Calculated properties

MgAg2GeO4 (I-4), Ga substituting for Mg, 1 in 4 by r²SCAN+D3(BJ)-ATM (remark: doubtful: it includes the strain energy of another functional's geometry) → substitution energy E_sub 2.01 eV
BaScAuS3 (P21/m), (010) surface, 9.8 Å film by HSE06 → E_surf 0.41 J/m2
In3Ga3P2Sb4 (Cm), Pb substituting for In (site 1 of 3), 1 in 9 by mBEEF (remark: doubtful: it includes the strain energy of another functional's geometry) → substitution energy E_sub 0.83 eV
hexagonal GaCuTi₄N₂ (112̄0) (#187), film thickness 5.9 Å by r²SCAN → E_surf 2.12 J/m2
D019 WIr3 (P63/mmc), (10-11) surface, 16.1 Å film by PBEsol → E_surf 3.68 J/m2
ZrTiV2Mo4N8 (C2/m) by r²SCAN → Zr–neighbour distance averaged over the 6 closest atoms 2.238 Å, Ti–neighbour distance averaged over the 6 closest atoms 2.183 Å
tetragonal CoIr₈ (100) (#139), film thickness 8.0 Å by PBEsol+DMFT → largest long-lived d-shell local moment in the paramagnetic state 0.461 Bohr magnetons, largest unscreened (instantaneous) d-shell local moment 1.573 Bohr magnetons, effective mass enhancement 1.134
tetragonal SnPt₉Mg₂ (#123), neutral Pt-site vacancy (V_Pt) (site 3 of 4), 24-atom simulation cell, with respect to the elemental phases by r²SCAN → formation energy E_f 1.99 eV
tetragonal SnV₇ (100) (#139), film thickness 8.5 Å by HSE06 (remark: doubtful: it includes the strain energy of another functional's geometry) → E_surf 2.47 J/m2
tetragonal MnTiO₄ (#119), Fe atom occupying a Mn lattice site (Fe_Mn), 1/5 substitution by AM05 (remark: doubtful: it includes the strain energy of another functional's geometry) → substitution energy E_sub 1.74 eV
tetragonal NiPd₅ (101) (#123), film thickness 7.9 Å by MACE-MPA-0 (machine-learned potential) → E_surf 1.68 J/m2
orthorhombic B₄PAs₂Sb (#25), neutral P-site vacancy (V_P), 32 atoms per supercell by r²SCAN → calculated energy gap between occupied and unoccupied states 0.000 eV
tetragonal WVNb₂ (#123), Zr atom occupying a vanadium lattice site (Zr_V), 1/8 substitution by PBEsol (remark: not the ground state; doubtful) → D(E) averaged from about 0.4 eV below to about 0.4 eV above E_F 1.188 states/eV per atom
Al₄AuPd, (101)-cut slab, roughly 14 Å in thickness, a {111} face of the cubic parent, outermost aluminum substituted with tin by HISS → D(E) averaged from about 0.2 eV below to about 0.2 eV above E_F 0.370 states/eV per atom
CuMoZr₂, (110)-cut slab, ca. 7 Å thick, outermost copper exchanged for nickel by PBEsol → D(E) averaged from about 0.2 eV below to about 0.2 eV above E_F 1.281 states/eV per atom
cubic Rh (rhodium metal) (#225), Co on a lattice site (Co_Rh), 1/27 substitution by vdW-DF-C09 → D(E) averaged from about 0.4 eV below to about 0.4 eV above E_F 1.452 states/eV per atom, spin polarisation in the vicinity of the Fermi level 1.65 %, cell spin magnetic moment 1.745 Bohr magnetons, highest spin moment of any atom 1.333 Bohr magnetons
tetragonal NiLa₂N₂ (#139), C atom occupying a N lattice site (C_N), 1/10 substitution by r²SCAN → substitution energy E_sub 2.83 eV
cubic Ga₆IrRuBa₂ (#225) by MS-B86bl → D(E) averaged from about 0.4 eV below to about 0.4 eV above E_F 0.376 states/eV per atom
trigonal AlGa₅As₃Sb₃ (#156), neutral As antisite on the Ga site (As_Ga) (site 3 of 5), 48-atom simulation cell, with respect to the elemental phases by LDA (remark: doubtful: it includes the strain energy of another functional's geometry) → formation energy E_f 1.36 eV
tetragonal Pt₃YAs (100) (#107), film thickness 6.0 Å by HISS → calculated electronic band gap 0.00 eV
tetragonal InCr₂S₄ (#141) by PBEsol+DMFT → largest long-lived d-shell local moment in the paramagnetic state 3.471 Bohr magnetons, largest unscreened (instantaneous) d-shell local moment 3.652 Bohr magnetons
cubic PdV₂ (#227), neutral Pd-site vacancy (v_Pd), 24-atom host supercell, V-rich regime by r²SCAN → formation energy E_f 3.77 eV
tetragonal RhIr₂Cr (#119) by PBEsol → formation energy from the elements -0.14 eV atom⁻¹
orthorhombic SnSrS₂ (110) (#31), film thickness 11.7 Å by MS-B86bl → conduction band minimum below the vacuum level 2.33 eV
monoclinic ZnCaP (#12) by PBEsol → polycrystalline transverse sound velocity 2.934 km/s, θ_D from elastic constants 355.6 K
monoclinic V₃BaO₈ (#11), S atom occupying an O lattice site (S_O) (site 3 of 6), 1/32 substitution by HSE12 (remark: doubtful) → calculated max. energy gap near E_F 3.442 eV
tetragonal Sc₄Ge₂O (100) (#139), film thickness 4.1 Å by r²SCAN → D(E) averaged from about 0.2 eV below to about 0.2 eV above E_F 1.435 states/eV per atom
tetragonal AgRbC₂ (110) (#123), film thickness 18.9 Å by HISS (remark: doubtful: it includes the strain energy of another functional's geometry) → E_surf 0.14 J/m2
ferrous pseudobrookite (iron dititanate), neutral O-site vacancy (V_O) (next to 2 Fe and 2 Ti), 48-atom simulation cell, with respect to the elemental phases by PBEsol → formation energy E_f 4.50 eV
orthorhombic ZnAuCsSe₂ (#67) by r²SCAN → formation energy from the elements -0.89 eV atom⁻¹
hexagonal AuV₄C₂S (#187), Ti atom occupying a vanadium lattice site (Ti_V) (site 2 of 2), 1/16 substitution by r²SCAN → D(E) averaged from about 0.4 eV below to about 0.4 eV above E_F 0.608 states/eV per atom
trigonal Al₂CuRu₃ (112̄0) (#164), film thickness 8.4 Å by TM → E_vac − E_F 4.79 eV